Simulation summary

Q: What does r2SCAN meta-GGA give for the (001) surface plane of MnFeGa [I4mm, no. 107] (Ga termination above Fe and, on the other side, Mn termination above Fe)?
A: The averaged surface energy E_surf is 1.41 J m-2 and the isotropic part of the mean tensile surface stress is 1.6 N/m.

Q: What does PBE0 give for a pair made of a calcium-on-zirconium substitution and a strontium-on-zirconium substitution (CaZr–SrZr) in monoclinic ZrO2 [P21/c, no. 14] (remark: the host may rearrange around Ca_Zr–Sr_Zr(-2); the host may rearrange around Sr_Zr(0))?
A: The binding energy (positive = bound) for Ca(Zr)^2- + Sr(Zr)^0 → (Ca(Zr)–Sr(Zr))^2- is 0.99 eV.

Task: estimate the r2SCAN meta-GGA result for a neutral vacant silicon site (VSi) in Rb6Si10O23 [Amm2, no. 38] (8f site at (0.19, 0.2, 0.97), Si-rich conditions).
Answer: ΔM_tot 0.0 μ_B

Task: estimate the r2SCAN meta-GGA result for the (10-11) surface plane of Pt3In2 [P63/mmc, no. 194] (PtIn termination above Pt3In2).
Answer: direction-averaged surface stress (tensile positive) 0.9 N/m